AlMe2Cl adsorbed on dried amorphous SiO2, with strained, exposed Si and 1.4 free OH per nm² (coverage 0.69 per nm², intact) was studied in CCSD(T)-corrected RPA+rSE//r2SCAN+rVV10 (remark: not checked against measurements; one small patch, and a learned potential made the glass; counts from the monomer, though the vapour can be largely dimers; the surface is metastable, as it has a lower form; at best metastable, as a reacted form is lower in r2SCAN+rVV10), where its adsorption energy E_ads (negative = exothermic) equals -1.67 eV. Within PBE0-D3(BJ)/SMD//B3LYP-D4 with no outer waters, the aqueous conversion of [Zn(C2H4NO2)2(H2O)2] (octahedral, singlet, ligand bound by 2 amine N and 2 carboxyl O) to [Zn(C2H4NO2)2(H2O)] (trigonal bipyramidal, singlet, ligand bound by 2 amine N and 2 carboxyl O) (balanced by liquid water; ligand, in any protonation state: glycinate) (remark: not checked against measurements) is found to have a standard Gibbs energy change (ΔG°, 25 °C) of -6.6 kJ/mol. Within RPBE, the (501)[010] symmetric tilt grain boundary in θ-CuAl2 (remark: not checked against measurements) is found to have an ideal work of separation of 1.96 J/m^2. As_Se defect in a free-standing 1T-ZrSe2 monolayer was studied in hybrid DFT (HSE06) (remark: depends on the cell's size; a lower bound, as the guest's own compounds aren't counted; not checked against measurements), where its defect formation energy in the neutral charge state, Zr-rich limit, elemental solid As reference equals 0.19 eV and its defect formation energy in the neutral charge state, Se-rich limit, elemental solid As reference equals 2.54 eV.